First-principles data

vdW-DF-C09 predicts that CsMnBr$_{3}$ (cesium manganese bromide) in P6$_{3}$/mmc (remark: not the ground state) has a magnetic moment of 1.00 μB/atom. PET-OMat-S (machine-learned potential) gives HfSn5N8 in R-3m an elastic constant C44 of 86.12 GPa, a Poisson's ratio (Hill average) of 0.250, a longitudinal speed of sound in a polycrystal of 6.130 km/s, a transverse speed of sound in a polycrystal of 3.538 km/s and an elastic Debye temperature of 489.7 K. DFT (r2SCAN) gives half-Heusler MgCuSb in F$\bar{4}$3m a density of states within about 0.2 eV of the Fermi level of 0.105 states/eV per atom. hybrid DFT (HSE06) predicts that MgPb$_{2}$SeTe$_{2}$ in Immm (remark: doubtful: it includes the strain energy of another functional's geometry) has a formation energy of -0.66 eV/atom.